DFT results

1. clean Ru(0001), reaction Hf(NMe2)4 → Hf(NMe2)3* + NMe2* (Hf(NMe2)4 = tetrakis(dimethylamido)hafnium) at a full inhibitor layer of thiophene (bound by thiophene → C4H4S*; 2.5 per nm²), lateral cell area: 1.57 nm²: optB88-vdW//r2SCAN+rVV10 (remark: not checked against measurements; from a constrained structure, not a true saddle) transition-state energy relative to the separated reactants 1.54 eV, ΔE‡ (from the adsorbed state) 2.63 eV, inhibitor-induced shift in transition-state energy (inhibited minus uninhibited surface, each at its best site) 4.10 eV
2. amorphous SiO2 with 4.1 OH per nm², reaction O-H* + Ru(tmm)(CO)3 → O-Ru(CO)3(tmm·H)* (Ru(tmm)(CO)3 = tricarbonyl(trimethylenemethane)ruthenium) at a full inhibitor layer of acetic acid (bound by AcOH + OH* → C2H3O2* + H2O; 3.4 per nm²), less one molecule per cell,, 1.45 nm² cell: optB88-vdW//r2SCAN+rVV10 (remark: not checked against measurements; one patch of a glass that a learned potential made; the slab has a lower form) transition-state energy relative to the separated reactants 0.47 eV, ΔE‡ (from the adsorbed state) 1.26 eV, inhibitor-induced shift in transition-state energy (inhibited minus uninhibited surface, each at its best site) 0.57 eV, energy change of reaction from isolated reactants to adsorbed products -0.68 eV
3. amorphous HfO2 film surface with an areal OH density of 6.7/nm², reaction [C2H5O]* + HfCp(NMe2)3 → NMe2* + [C2H5O]Hf(C5H5)(NMe2)2 (HfCp(NMe2)3 = (cyclopentadienyl)tris(dimethylamido)hafnium) at a full inhibitor layer of ethanol (bound by EtOH + OH* → C2H5O* + H2O; 5.9 per nm²), lateral cell area: 1.19 nm²: r2SCAN+rVV10 (remark: not checked against measurements; a higher saddle may lie on the way; from a constrained structure, not a true saddle; one patch of a glass that a learned potential made; the constraint may raise the top) transition-state energy relative to the separated reactants 2.41 eV, ΔE‡ (from the adsorbed state) 3.19 eV
4. amorphous Al2O3 film surface with an areal OH density of 7.2/nm², reaction O-[C3H9Si]* + GaCl3 → O-GaCl2* + [C3H9Si]Cl at a full inhibitor layer of (dimethylamino)trimethylsilane (bound by SiMe3(NMe2) + H* → SiC3H9* + C2H7N; 2.7 per nm²), less one molecule per cell,, lateral cell area: 1.11 nm²: r2SCAN+rVV10 (remark: not checked against measurements; one patch of a glass that a learned potential made; the slab has a lower form) transition-state energy relative to the separated reactants -0.16 eV, ΔE‡ (from the adsorbed state) 2.03 eV, energy change of reaction from isolated reactants to adsorbed products -0.42 eV, ΔE, separated reactants → separated products -0.16 eV
5. clean W(110), reaction Ta(NtBu)(NMe2)3 → Ta(NtBu)(NMe2)2* + NMe2* (Ta(NtBu)(NMe2)3 = (tert-butylimido)tris(dimethylamido)tantalum) at a full inhibitor layer of (dimethylamino)trimethylsilane (bound by SiMe3(NMe2) → SiC5H14N* + ½ H2; 2.0 per nm²), lateral cell area: 1.48 nm²: optB88-vdW//r2SCAN+rVV10 (remark: not checked against measurements; the inhibitors move aside, over an unknown barrier) transition-state energy relative to the separated reactants 1.79 eV, ΔE‡ (from the adsorbed state) 2.76 eV, inhibitor-induced shift in transition-state energy (inhibited minus uninhibited surface, each at its best site) 5.50 eV, energy change of reaction from isolated reactants to adsorbed products 1.34 eV
6. clean Mo(110), reaction SiH2(NEt2)2 → SiH(NEt2)2* + H* (SiH2(NEt2)2 = bis(diethylamino)silane) at a full inhibitor layer of butanethiol (bound by BuSH → C4H9S* + ½ H2; 5.9 per nm²), less one molecule per cell,, lateral cell area: 1.54 nm²: rev-vdW-DF2//r2SCAN+rVV10 (remark: not checked against measurements; from a constrained structure, not a true saddle) transition-state energy relative to the separated reactants 4.72 eV, ΔE‡ (from the adsorbed state) 5.22 eV
7. bare TiN(100), reaction MoO2Cl2 → MoO2Cl* + Cl* at a full inhibitor layer of benzotriazole (bound by benzotriazole → C6H4N3* + ½ H2; 5.0 per nm²), 1.78 nm² cell: optB88-vdW//r2SCAN+rVV10 (remark: not checked against measurements; its electronic state is in doubt) transition-state energy relative to the separated reactants 2.39 eV, ΔE‡ (from the adsorbed state) 2.95 eV, inhibitor-induced shift in transition-state energy (inhibited minus uninhibited surface, each at its best site) 5.87 eV
8. amorphous Si3N4 surface with 4.3 NH2 nm⁻² and 4.3 NH nm⁻², reaction [C6H5O]* + MoO2Cl2 → Cl* + [C6H5O]MoO2Cl at a full inhibitor layer of phenol (bound by phenol → C6H5O* + H*; 1.7 per nm²), less one molecule per cell,, lateral cell area: 1.16 nm²: r2SCAN+rVV10 (remark: not checked against measurements; its edge-sharing tetrahedra may be unusually reactive; one patch of a glass that a learned potential made; the slab has a lower form) transition-state energy relative to the separated reactants 0.66 eV, ΔE‡ (from the adsorbed state) 2.11 eV, energy change of reaction from isolated reactants to adsorbed products -0.54 eV, ΔE, separated reactants → separated products 0.36 eV
9. clean Cu(111), reaction Ru(EtCp)2 → C14H17Ru* + H* (by C-H scission; Ru(EtCp)2 = bis(ethylcyclopentadienyl)ruthenium) at a full inhibitor layer of diethyl sulfide (bound by Et2S → C4H9S* + ½ H2; 2.7 per nm²), less one molecule per cell,, lateral cell area: 1.48 nm²: r2SCAN+rVV10 (remark: not checked against measurements; the inhibitors move aside, over an unknown barrier) transition-state energy relative to the separated reactants 0.29 eV, ΔE‡ (from the adsorbed state) 1.35 eV, inhibitor-induced shift in transition-state energy (inhibited minus uninhibited surface, each at its best site) 0.33 eV, energy change of reaction from isolated reactants to adsorbed products -0.61 eV